First-principles data

formula, space group, method, remark, ΔE_f [eV per atom]
orthorhombic Mn2CaO5, "Pmmn, no. 59", SOGGA, doubtful: it includes the strain energy of another functional's geometry, -1.97